Relaxed structures from a DFT study of CH3C(CH2)CH3 adsorbed on Al/Ru-terminated RuAl(110)

They can include metastable forms and reference structures, such as a clean host or a free molecule. Learned potentials proposed many of the starting structures, and made any amorphous part.

A slab (Al32C4H8Ru32), relaxed in rev-vdW-DF2 with the first 32 atoms held:
76
Lattice="10.3674 0 0 -3.4558 9.7744 0 0 0 22.5" pbc="T T F"
Ru 0.864 1.222 6
Al 3.456 1.222 6
Ru 6.048 1.222 6
Al 8.639 1.222 6
Al 0 3.665 6
Ru 2.592 3.665 6
Al 5.184 3.665 6
Ru 7.776 3.665 6
Ru -0.864 6.109 6
Al 1.728 6.109 6
Ru 4.32 6.109 6
Al 6.912 6.109 6
Al -1.728 8.553 6
Ru 0.864 8.553 6
Al 3.456 8.553 6
Ru 6.048 8.553 6
Al 0 0 8.116
Ru 2.592 0 8.116
Al 5.184 0 8.116
Ru 7.776 0 8.116
Ru -0.864 2.444 8.116
Al 1.728 2.444 8.116
Ru 4.32 2.444 8.116
Al 6.912 2.444 8.116
Al -1.728 4.887 8.116
Ru 0.864 4.887 8.116
Al 3.456 4.887 8.116
Ru 6.048 4.887 8.116
Ru -2.592 7.331 8.116
Al 0 7.331 8.116
Ru 2.592 7.331 8.116
Al 5.184 7.331 8.116
Ru 0.861 1.233 10.212
Al 3.454 1.23 10.205
Ru 6.048 1.221 10.208
Al 8.638 1.218 10.24
Al -0.021 3.65 10.235
Ru 2.579 3.677 10.209
Al 5.168 3.666 10.208
Ru 7.766 3.667 10.209
Ru -0.857 6.103 10.211
Al 1.728 6.117 10.216
Ru 4.316 6.112 10.211
Al 6.913 6.118 10.202
Al -1.728 8.55 10.209
Ru 0.867 8.556 10.216
Al 3.461 8.563 10.229
Ru 6.039 8.554 10.203
Al 5.231 0.012 12.348
Al 1.714 2.431 12.345
Ru 4.304 2.445 12.299
Al 6.881 2.479 12.283
Al -1.714 4.85 12.321
Ru 0.874 4.873 12.294
Al 3.453 4.891 12.342
Ru 6.043 4.914 12.285
Ru -2.578 7.296 12.297
Ru 2.6 7.334 12.307
Al 5.185 7.36 12.347
Al -3.395 9.733 12.272
Ru -0.816 9.766 12.286
Ru 7.829 0.013 12.381
Al 0.013 7.314 12.351
Ru 9.489 2.38 12.498
C 8.178 1.652 14.155
H 8.006 0.533 14.331
H 7.291 2.209 14.511
C 9.442 2.169 14.673
H 0.009 0.191 14.875
H 8.575 4.137 15.085
C 0.037 1.194 15.329
H 1.077 1.552 15.285
H -0.047 4.014 15.412
C -1.002 3.469 15.458
H -0.232 1.083 16.398
H 9.155 3.252 16.523

A slab (Al32C4H8Ru32), relaxed in rev-vdW-DF2 with the first 32 atoms held:
76
Lattice="10.3674 0 0 -3.4558 9.7744 0 0 0 22.5" pbc="T T F"
Ru 0.864 1.222 6
Al 3.456 1.222 6
Ru 6.048 1.222 6
Al 8.639 1.222 6
Al 0 3.665 6
Ru 2.592 3.665 6
Al 5.184 3.665 6
Ru 7.776 3.665 6
Ru -0.864 6.109 6
Al 1.728 6.109 6
Ru 4.32 6.109 6
Al 6.912 6.109 6
Al -1.728 8.553 6
Ru 0.864 8.553 6
Al 3.456 8.553 6
Ru 6.048 8.553 6
Al 0 0 8.116
Ru 2.592 0 8.116
Al 5.184 0 8.116
Ru 7.776 0 8.116
Ru -0.864 2.444 8.116
Al 1.728 2.444 8.116
Ru 4.32 2.444 8.116
Al 6.912 2.444 8.116
Al -1.728 4.887 8.116
Ru 0.864 4.887 8.116
Al 3.456 4.887 8.116
Ru 6.048 4.887 8.116
Ru -2.592 7.331 8.116
Al 0 7.331 8.116
Ru 2.592 7.331 8.116
Al 5.184 7.331 8.116
Ru 0.877 1.203 10.212
Al 3.471 1.241 10.207
Ru 6.066 1.209 10.205
Al 8.659 1.262 10.229
Ru 2.571 3.681 10.203
Al 5.169 3.65 10.207
Ru 7.762 3.672 10.21
Ru -0.841 6.093 10.208
Al 1.737 6.12 10.234
Ru 4.331 6.103 10.213
Al 6.923 6.128 10.216
Al -1.74 8.528 10.204
Al 3.441 8.534 10.206
Ru 0.854 8.561 10.209
Ru 6.026 8.569 10.218
Al -0.024 3.63 10.26
Al 0.007 0.043 12.338
Al 5.198 0.011 12.339
Al 1.741 2.423 12.275
Ru 4.322 2.449 12.313
Al 6.918 2.43 12.308
Ru 0.867 4.873 12.327
Al 3.434 4.889 12.343
Ru 6.018 4.883 12.286
Al 8.604 4.901 12.295
Al 0.018 7.306 12.333
Ru -2.584 7.36 12.317
Ru 2.614 7.352 12.325
Ru -0.836 9.743 12.271
Ru 4.326 9.754 12.267
Al 5.204 7.324 12.354
Ru 9.49 2.478 12.533
H 0.927 4.383 14.409
C -0.213 1.808 14.573
H 0.868 1.74 14.745
C -0.85 3.079 14.697
H 9.613 0.927 14.934
C 0.005 4.284 15.05
H -0.565 5.223 15.007
H 7.571 3.998 15.11
H 7.576 2.217 15.202
C 8.17 3.12 15.402
H 0.407 4.192 16.078
H 8.338 3.181 16.495

A slab (Al32C4H8Ru32), relaxed in rev-vdW-DF2 with the first 32 atoms held:
76
Lattice="10.3674 0 0 -3.4558 9.7744 0 0 0 22.5" pbc="T T F"
Ru 0.864 1.222 6
Al 3.456 1.222 6
Ru 6.048 1.222 6
Al 8.639 1.222 6
Al 0 3.665 6
Ru 2.592 3.665 6
Al 5.184 3.665 6
Ru 7.776 3.665 6
Ru -0.864 6.109 6
Al 1.728 6.109 6
Ru 4.32 6.109 6
Al 6.912 6.109 6
Al -1.728 8.553 6
Ru 0.864 8.553 6
Al 3.456 8.553 6
Ru 6.048 8.553 6
Al 0 0 8.116
Ru 2.592 0 8.116
Al 5.184 0 8.116
Ru 7.776 0 8.116
Ru -0.864 2.444 8.116
Al 1.728 2.444 8.116
Ru 4.32 2.444 8.116
Al 6.912 2.444 8.116
Al -1.728 4.887 8.116
Ru 0.864 4.887 8.116
Al 3.456 4.887 8.116
Ru 6.048 4.887 8.116
Ru -2.592 7.331 8.116
Al 0 7.331 8.116
Ru 2.592 7.331 8.116
Al 5.184 7.331 8.116
Ru 0.862 1.221 10.211
Al 3.455 1.22 10.233
Ru 6.034 1.23 10.203
Al 8.634 1.212 10.206
Al 0.011 3.674 10.208
Ru 2.604 3.651 10.206
Ru 7.785 3.669 10.206
Ru -0.876 6.116 10.215
Al 1.721 6.098 10.21
Ru 4.32 6.111 10.21
Al 6.893 6.091 10.234
Ru 0.866 8.549 10.213
Ru 6.059 8.546 10.203
Al -1.723 8.557 10.215
Al 3.461 8.562 10.207
Al 5.201 3.687 10.259
Al 5.177 0.021 12.339
Ru 7.775 0.001 12.302
Ru -0.844 2.425 12.282
Al 1.741 2.443 12.341
Al 6.929 2.445 12.271
Ru 4.313 2.457 12.338
Ru 0.85 4.883 12.306
Al 3.443 4.909 12.293
Al 8.618 4.86 12.334
Ru -2.583 7.327 12.289
Al 5.183 7.336 12.301
Ru 2.576 7.354 12.284
Ru -0.872 9.758 12.312
Al 6.911 9.755 12.34
Al -0.002 7.322 12.351
Ru 6.034 4.904 12.542
H 4.288 2.722 14.431
C 6.848 4.983 14.63
C 5.479 4.584 14.695
H 6.014 2.473 14.937
H 7.624 4.243 14.853
H 7.109 5.998 14.946
C 5.15 3.143 15.035
H 3.45 5.372 15.015
H 4.73 6.606 15.078
C 4.494 5.561 15.321
H 4.776 3.062 16.075
H 4.534 5.447 16.422

A slab (Al32C4H8Ru32), relaxed in rev-vdW-DF2 with the first 32 atoms held:
76
Lattice="10.3674 0 0 -3.4558 9.7744 0 0 0 22.5" pbc="T T F"
Ru 0.864 1.222 6
Al 3.456 1.222 6
Ru 6.048 1.222 6
Al 8.639 1.222 6
Al 0 3.665 6
Ru 2.592 3.665 6
Al 5.184 3.665 6
Ru 7.776 3.665 6
Ru -0.864 6.109 6
Al 1.728 6.109 6
Ru 4.32 6.109 6
Al 6.912 6.109 6
Al -1.728 8.553 6
Ru 0.864 8.553 6
Al 3.456 8.553 6
Ru 6.048 8.553 6
Al 0 0 8.116
Ru 2.592 0 8.116
Al 5.184 0 8.116
Ru 7.776 0 8.116
Ru -0.864 2.444 8.116
Al 1.728 2.444 8.116
Ru 4.32 2.444 8.116
Al 6.912 2.444 8.116
Al -1.728 4.887 8.116
Ru 0.864 4.887 8.116
Al 3.456 4.887 8.116
Ru 6.048 4.887 8.116
Ru -2.592 7.331 8.116
Al 0 7.331 8.116
Ru 2.592 7.331 8.116
Al 5.184 7.331 8.116
Ru 0.852 1.24 10.212
Al 3.437 1.182 10.23
Ru 6.03 1.234 10.205
Al 8.625 1.204 10.207
Ru 2.613 3.649 10.218
Al 0.012 3.689 10.204
Al 5.198 3.683 10.206
Ru 7.785 3.658 10.209
Ru -0.887 6.124 10.208
Al 1.717 6.09 10.216
Ru 4.309 6.115 10.213
Al 6.903 6.099 10.235
Ru 0.877 8.546 10.21
Ru 6.067 8.537 10.202
Al 3.47 8.568 10.207
Al -1.705 8.587 10.261
Al 5.176 0.014 12.307
Al 10.353 0.022 12.273
Al 1.721 2.399 12.339
Al 6.897 2.433 12.339
Ru 4.314 2.463 12.269
Ru 9.476 2.474 12.272
Ru 0.856 4.857 12.316
Ru 6.025 4.866 12.324
Al 8.62 4.911 12.333
Ru -2.592 7.346 12.33
Al 0.038 7.316 12.294
Ru 2.623 7.335 12.285
Al 5.208 7.329 12.342
Ru 4.316 9.769 12.312
Al 3.435 4.894 12.354
Ru -0.85 9.738 12.533
H -2.702 7.862 14.389
C 1.978 0.63 14.584
C -0.886 9.111 14.693
H 0.9 0.735 14.759
H 2.552 1.489 14.948
H -1.237 6.976 14.993
C -1.78 7.93 15.034
H 1.029 8.12 15.089
H 4.542 0.124 15.203
C 0.461 9.014 15.394
H -2.188 8.03 16.06
H 0.293 8.945 16.486
